Calculated properties

gaseous CF3CH2I⁺, doublet, cation of: 1,1,1-trifluoro-2-iodoethane by ωB97X-D3(BJ) -> zero-point energy EZP 1.144 eV, smallest harmonic wavenumber 76 cm-1, ω_max (harmonic) 3143 cm-1
HNEt2 adsorbed on hydroxylated monoclinic HfO2(-111), with 2.3 terminal OH and 2.3 bridging OH per nm², adsorbed as the whole molecule, 0.76 per square nanometre by rev-vdW-DF2//r2SCAN+rVV10 (remark: not checked against measurements) -> energy of adsorption, negative when adsorption is favorable -1.31 eV
a-In–Ga–Zn–O with cation ratio In:Ga:Zn = 2:1:2, In atom (bonded to 5 O; to 6 O without the defect; 2.16 Å from the defect) at an O vacancy (charge 0; the missing O was bonded to 2 In and 2 Zn; nearest metals In at 2.0 Å, In at 2.2 Å, Zn at 2.6 Å, Zn at 3.1 Å and In at 3.7 Å) by DFT (r2SCAN) (remark: not checked against measurements; a learned potential made the glass; it may ionize in a larger cell; with the core hole its sign may differ) -> initial-state In 1s core-level binding energy shift relative to the In average in the defect-free film 0.10 eV, initial-state In 1s core-level shift (CLS) from the same atom's binding energy in the pristine structure 0.27 eV
XeF2 on a Ge(100)-(2×1) slab whose dimer atoms each carry one Cl, adsorbed as the whole molecule, 0.78 per square nanometre by RPBE-D3//r2SCAN+rVV10 (remark: not checked against measurements; at best metastable, as a reacted form is lower in r2SCAN+rVV10) -> energy of adsorption, negative when adsorption is favorable -0.25 eV
RhZn [Pm-3m] by r2SCAN+SOC (remark: not checked against measurements) -> ballistic conductance per unit area across the (001) plane 1.06 ×10¹⁵ S/m², ballistic conductance per unit area across the (110) plane 1.01 ×10¹⁵ S/m², ballistic conductance per unit area across the (111) plane 1.02 ×10¹⁵ S/m², ballistic conductance per area, mean over all planes 1.03 ×10¹⁵ S/m²
ruthenium monoaluminide [Pm-3m], free-standing 0.63 nm thick (110) film, 3-atomic-layer slab, ordered O adsorption on the top side at a coverage of 7.9 × 10¹⁴ atoms/cm², conduction along [1-10] at 300 K by DFT (r2SCAN) (remark: not checked against measurements; magnetic here, unlike the bulk, perhaps spuriously; functionals differ widely on its moments) -> ballistic conductance normalised to width 5.50 G₀/nm, ballistic conductance per unit area 0.673 ×10¹⁵ S/m², conductance per unit cross section relative to bulk in the ballistic limit 0.495, bulk-normalized conductivity (CRTA, same τ as bulk) 0.340, G↑/(G↑ + G↓) in the ballistic limit (↑ = majority spin) 36 %, fraction of the adsorbate-free film's ballistic conductance along the same lattice direction 0.784
low quartz (silicon(IV) oxide), V_O defect, N↑ − N↓ equivalent to 1 μB at q = +1 and 0 μB at q = 0, higher-lying local minimum at q = 0 by r2SCAN + one-dimensional multiphonon theory with HSE06 coupling (remark: one charge is never the lowest (negative U); other routes probably dominate; such values missed their lab check badly, and real capture can be far faster) -> direct multiphonon hole capture cross-section at 300 K, charge state 0 1.3e-24 cm²
amorphous In-Ga-Zn oxide (In:Ga:Zn = 4:2:3), In atom (bonded to 6 O; 3.85 Å from the defect) at an O vacancy (charge +2; the missing O was bonded to 3 In and 1 Ga; nearest metals In at 2.0 Å, In at 2.4 Å, In at 2.7 Å, Ga at 2.9 Å and In at 3.2 Å) by DFT (r2SCAN) (remark: not checked against measurements; a learned potential made the glass; without the cell's charged background, about 0.2 eV higher per unit of positive charge; with the core hole its sign may differ) -> initial-state In 1s core-level binding energy shift relative to the In average in the defect-free film -0.36 eV, initial-state In 1s core-level shift (CLS) from the same atom's binding energy in the pristine structure 0.11 eV
zinc-blende AlP [F-43m], Ta on Al's site, neutral, 2 unpaired electrons, 1e20 defects/cm³ by r2SCAN + T-matrix and Boltzmann transport (remark: this method missed its lab check; leaves out scattering by the defect's spin or reorientation) -> lattice thermal conductivity κL at 300 K in the mass-only approximation for defect scattering 40.4 W m-1 K-1, lattice thermal conductivity at 300 K with defect scattering from force-constant changes only 79.0 W m-1 K-1
non-crystalline In-Zn oxide of metal composition In:Zn = 1:2, Zn atom (neighbours O at 1.91, 1.94 and 1.94 Å; nearest metal In at 2.99 Å; 2.21 Å from the defect) at an O vacancy (charge +1; the missing O was bonded to 2 In and 2 Zn; nearest metals In at 1.7 Å, Zn at 2.2 Å, Zn at 2.5 Å, In at 2.6 Å and Zn at 2.9 Å) by HSE06 on r2SCAN geometries (remark: not checked against measurements; a learned potential made the glass; it may ionize in a larger cell; the isotropic part lacks core polarization; this form is never the stable one in HSE06) -> a_iso(⁶⁷Zn) 56.3 MHz, principal value of A(⁶⁷Zn) with the smallest magnitude 48.2 MHz, ⁶⁷Zn hyperfine tensor eigenvalue of second-largest magnitude 51.4 MHz, largest-magnitude principal value of the ⁶⁷Zn hyperfine tensor 69.2 MHz
wurtzite-structure AlN containing 25 at.% magnesium and 25 at.% hafnium relative to total cations, zero stress, single Al24Mg12Hf12N48 SQS, homogeneous polarization switching via the nonpolar h-BN-like phase by DFT (LDA) (remark: the same calculation in r2SCAN+rVV10 missed its lab check; real films switch at far lower fields) -> intrinsic coercive field from the maximum slope of the switching path, forward 3.6 MV/cm, backward intrinsic coercive field (maximum-slope estimate from the switching path) 4.5 MV/cm
pristine tungsten (110) substrate, C atom (bonded to 3 H and C; C-C 1.50 Å) of intact adsorbed acetone, coverage 0.88 × 10¹⁴ cm⁻² by r2SCAN+rVV10 -> minimum C–H bond length 1.09 angstrom, length of the longest carbon–hydrogen bond 1.12 angstrom, height h above the top non-H atom of the adsorbate-free slab 2.8 angstrom
an extra La atom in organosilicate glass (SiCOH) with CH2 as a quarter of its bridges, charge +3, Fermi level at mid-gap, mean over cells' lowest sites by DD-PBE0 on r2SCAN geometries (remark: not checked against measurements; the glass is a bond-switching model) -> solution energy referenced to the isolated La atom -2.92 eV
reaction Al(Me-amd)(CH3)* → Al(Me-amd)* + CH3* on Ru(0001), Me-amd: N,N'-dimethylacetamidinate by harmonic transition-state theory on optB88-vdW//rev-vdW-DF2 (remark: the same calculation in rev-vdW-DF2 missed its lab check on barriers; no saddle, as the path falls straight to the products) -> lg(k_fwd/s⁻¹) at 200 °C 9.2, lg(k_fwd/s⁻¹) at 300 °C 10.0, lg(k_fwd/s⁻¹) at 400 °C 10.3, log10 kb (s⁻¹ per site, unit coverages) at 300 °C 13.1
a-In–Ga–Zn–O with cation ratio In:Ga:Zn = 1:3:2, In atom (with a share of the trapped electrons; neighbours O at 2.23, 2.37, 2.50 and 2.50 Å; nearest metal Zn at 2.98 Å; 2.7 Å from the defect) at interstitial H (charge -1; as a hydroxyl; nearest metals Zn at 2.5 Å, In at 2.7 Å, Ga at 2.8 Å, In at 2.8 Å and In at 3.0 Å) by HSE06 ΔSCF on r2SCAN geometries (remark: not checked against measurements; a learned potential made the glass; metals trap two of the electrons, and in HSE06 such forms are almost never as stable as charge +1; includes a lasting rearrangement of the glass; without the cell's charged background, about 0.2 eV higher per unit of positive charge) -> core-electron binding energy shift ΔCEBE of In 3d from the In mean in the defect-free film -0.29 eV
Ge–Si bond oxidation in GeH(GeH3)(SiH3)-SiH3 (SiGe cluster model) by aqueous H2O2, microsolvated by 3 additional H2O, c(etchant) = 1 mol/L, oxidation in multiple steps by ωB97M-V/SMD//B3LYP-D4 (remark: this method missed its lab check; no saddle was found, so a constrained structure stands in for it) -> electronic energy of the first transition state relative to the separated reactants (Si-O forms, Ge-Si breaks and 2 H transfers) 66.2 kJ/mol
C-type dysprosium sesquioxide, P_i defect by r2SCAN with HSE06 band edges (remark: a lower state may be missing; an unsure finite-size correction; the host's gap may be too narrow; 4f levels left out) -> (5+/3+) transition level above the valence band 2.06 eV, (5+/3+) transition level below the conduction band 3.39 eV, (3+/+) transition level above the valence band 3.24 eV, (3+/+) transition level below the conduction band 2.21 eV
N vacancy near the interface of a Si3N4 layer on the polar faces of GaN, depth 6.0 Å in GaN, interface 2 = N-polar (000-1) GaN meeting Si3N4, 4 Ga nearest neighbours by hybrid DFT (HSE06) (remark: one site in one model) -> net spin magnetic moment in charge state -1 0.00 Bohr magnetons, nearest Ga–Ga spacing across the vacancy for q = -1 2.61 angstrom
isolated neutral Br–Sb atom pair, energies in the center-of-mass system, collision at zero impact parameter, lowest state found by scalar-relativistic LDA (remark: not checked against measurements) -> classical turning point at 1000 eV 0.675 angstrom, classical turning point at 3000 eV 0.4756 angstrom
IrF3 adsorbed on Si-terminated IrSi(011) (axes b < a < c) by r2SCAN+rVV10//rev-vdW-DF2 (remark: the same calculation in rev-vdW-DF2 missed its lab check on binding energies; some starts fell apart, so it may be short-lived) -> harmonic ΔG_ads at 200 °C, 10 Pa -4.04 eV, harmonic ΔG_ads at 300 °C, 10 Pa -3.75 eV, harmonic ΔG_ads at 400 °C, 10 Pa -3.46 eV
Al substituting for Ir at the asymmetric 52.2° grain boundary (3 -4 0)/(2 -11 10) (Σ75) in CsCl-type IrAl, lowest arrangement found, 1.49 antisite atoms per nm² by PBEsol + Landauer transport (remark: the same calculation in r2SCAN missed its lab check on pure metals' clean boundaries; may not be converged) -> specific resistance 7.68 fΩ m², average reflection probability R 71.4 %, Landauer–Büttiker conductance per unit area 0.09305 ×10¹⁵ S/m²
SrTiO3 perovskite, (111) epilayer, in-plane strain -1%, space group C2/c, pseudocubic a ≤ b ≤ c, monodomain, strain clamped, T = 0 K by r2SCAN+rVV10 with PBEsol's Born charges and ε∞ (remark: this method missed its lab check; functionals disagree on whether it's polar; the soft mode is very sensitive to the pseudopotentials; its symmetry isn't settled; omits the quantum motion that keeps real SrTiO3 non-polar) -> cross-plane relative permittivity εr from the D–E chord between ±1 MV/cm 254, through-thickness polarization induced by a 1 MV/cm field 22.39 μC cm⁻², out-of-plane energy storage density at 1 MV/cm 6.98 J/cm³
the product complex of the gas-phase reaction Ru(C2H5)Cp(CO)2 + Si(O)(OSiH3)3 → Ru(CH3CH)Cp(CO)2 + Si(OH)(OSiH3)3, doublet; second reactant: a molecular model of a non-bridging oxygen, which is an Si-O radical; surface modeled: silica by ωB97X-D3(BJ) -> entropy change from the isolated reactants at 298 K and 1 bar -211.9 J/(mol K), net Hirshfeld charge on the first reactant moiety 0.28 e, net spin population on the first reactant fragment 0.95
the aqueous cleavage of the Ga-P bond of Ga(OH)2(H2O)-PH2 (a cluster model of GaP) by acid hydrolysis with H3O⁺, 3 further explicit waters, etchant at 1 mol/L, hydrolysis by r2SCAN-D4/SMD//B3LYP-D4 (remark: this method missed its lab check; in ωB97M-V/SMD it lies below a neighboring minimum, so is no barrier from that side; includes the metal's uptake of water; the metal may hold too few waters) -> Gibbs free energy of TS2 (Ga–P bond cleavage) relative to the separated reactants at 25 °C -7.0 kJ/mol
TiBr4 adsorbed on Si-terminated C54-TiSi2(111) by r2SCAN+rVV10//rev-vdW-DF2 (remark: the same calculation in rev-vdW-DF2 missed its lab check on binding energies; some starts fell apart, so it may be short-lived) -> harmonic ΔG_ads at 200 °C, 10 Pa 0.34 eV, harmonic ΔG_ads at 300 °C, 10 Pa 0.60 eV, harmonic ΔG_ads at 400 °C, 10 Pa 0.86 eV
Cl-terminated Si(100)-(2×1) (one Cl per dimer atom), Zr atom (in C8H24N4Zr; bonded to 4 N, and to Cl of the surface) of reacted Zr(NMe2)4 (split into C6H18ClN3Zr (with Cl from the slab, with no bond to the surface) and C2H6N (on Si)), coverage 0.85 × 10¹⁴ cm⁻² by PBEsol ΔSCF on r2SCAN+rVV10 geometries (remark: not checked against measurements; other products may be lower; less sure for a transition metal in a compound) -> core-level Zr 3d5/2 binding-energy shift (relative to Zr bonded to 4 N in gaseous Zr(NMe2)4) 0.49 eV
oxygen vacancy in amorphous mixed Ga–Zn oxide, metal ratio Ga:Zn = 1:1, EF at CBM, ½O2 as reference state, 162-atom structure no. 7 by HSE06 (relaxed in HSE06) (remark: a learned potential made the glass; not checked against measurements) -> formation energy of the most favorable site in the +2 charge state 3.31 eV, formation energy of the most favorable site in the 0 charge state 3.03 eV
beta-gallium sesquioxide [C2/m], Bi_Ga defect, charge 0, on the Ga site with 6 O at 1.94 to 2.07 Å, atom: Bi with 6 O at 2.22 to 2.37 Å, part of the defect by r2SCAN ΔSCF (remark: such values missed their lab check, which had only other elements; the frozen core may make Bi's shifts too large) -> initial-state component of the Bi 4f XPS chemical shift, referenced to bismuth substituting for gallium in the +2 charge state -2.23 eV
the reaction cyclo[CH(SiCl3)CHCHCHCH]* → cyclo[CH(SiCl2)CHCHCHCH]* + Cl* on Ni/Si-terminated NiSi(010) (axes b < a < c) by harmonic transition-state theory on RPBE//rev-vdW-DF2 -> lg(k_fwd/s⁻¹) at 200 °C -3.4, lg(k_fwd/s⁻¹) at 300 °C -0.5, lg(k_fwd/s⁻¹) at 400 °C 1.6, log10 kb (s⁻¹ per site, unit coverages) at 300 °C -5.3, log10 of the reactive sticking coefficient at 300 °C -13.6
hydrogenated a-SiCN containing 39 atom % H (Si36N22C28H54 supercell), reaction Si-H + CH3OH → Si-OCH3 + H2 of one molecule with one Si-H bond, cleavage of one typical 1.49 Å bond between the attacked Si (bonded to 2 H, 2 C) and H (bonded to 1 Si) by rev-vdW-DF2 on r2SCAN+rVV10 geometries (remark: not checked against measurements; the glass is a bond-switching model) -> E(pre-reaction complex) − E(empty glass) − E(free molecule) -0.50 eV
third intermediate in the aqueous cleavage of the Si-N bond of Si(NH2)2(OH)-N(SiH3)2 (a cluster model of silicon nitride) by water (helped by H3PO4), 3 further explicit waters, etchant at 1 mol/L, associative path; at this point: adduct by ωB97M-V/SMD//B3LYP-D4 -> WBI of the Si–N bond to the leaving group 0.63, q_IAO(central Si) 1.75 e, IAO partial charge of the leaving nitrogen atom -1.32 e
gaseous SnMe(NH2)2, name: diamido(methyl)tin by ωB97X-D3(BJ) -> zero-point energy EZP 2.343 eV